{"compound": "tungsten disulphide", "space_group": "P63/mmc", "system": "2D sheet, 1-layer slab", "method": "rev-vdW-DF2", "energy of formation [eV/atom]": -0.92}
{"compound": "ReFe3", "space_group": "P63/mmc", "method": "r2SCAN", "energy of formation [eV/atom]": 0.39}
{"compound": "Sn2ZrTiO6", "space_group": "I4mm", "method": "PBE", "remark": "doubtful: it includes the strain energy of another functional's geometry", "energy of formation [eV/atom]": -2.33}
{"compound": "BaBiSr", "space_group": "Imm2", "method": "PBE+D3", "remark": "doubtful: it includes the strain energy of another functional's geometry", "energy of formation [eV/atom]": -0.89}